DFT results

| Crystal | System | Theory | Result |
|---|---|---|---|
| alpha-beryllium chloride | - | r2SCAN+rVV10 | nearest neighbours (Be–Cl) 2.03 Å |
| slaked lime-II | CB electrons | r2SCAN + SOC | Seebeck coefficient at 900 K (doping 1e+18 per cm³) -546 μV/K; Seebeck coefficient at 900 K (doping 1e+19 per cm³) -349 μV/K; Seebeck coefficient at 900 K (doping 1e+20 per cm³) -166 μV/K |